Q: What does rev-vdW-DF2 give for the transition state for diffusion of F into the Mo(100) surface (1.3 F atoms/nm², between its most stable site up to 2.15 Å deep and that 2.15 to 4.3 Å deep)?
A: The height of the fluorine atom over the uppermost atoms of the pristine surface is -4.11 Å, the r(F–nearest Mo) is 2.00 Å and the net charge on fluorine (Bader partitioning) is -0.81 e.

Task: estimate the rev-vdW-DF2 result for F at the transition state for diffusion into the stepped Ir(211) surface (weakest-bound atom of a 5.5 atoms/nm² F adlayer (4 per supercell), between its preferred adsorption site and its preferred subsurface site in the top 2.15 Å, others still adsorbed) (remark: the saddle leads to a state with a displaced host atom).
Answer: height of the fluorine atom over the uppermost atoms of the pristine surface -1.57 Å, r(F–nearest Ir) 2.03 Å, minimum separation between this F and the remaining F adatoms 4.46 Å and net charge on fluorine (Bader partitioning) -0.60 e

Task: estimate the rev-vdW-DF2 result for subsurface fluorine occupying an interstitial position in Si-terminated tetragonal WSi₂(112) (F adlayer at 4.8 at./nm² (4 at./cell), most weakly held atom buried at its energetically preferred site no more than 2.15 Å down, rest of the layer still on the surface) (remark: a host atom moved far off its site).
Answer: height of the fluorine atom over the uppermost atoms of the pristine surface -2.08 Å, r(F–nearest Si) 1.78 Å, r(F–nearest W) 2.19 Å, minimum separation between this F and the remaining F adatoms 4.55 Å and net charge on fluorine (Bader partitioning) -0.91 e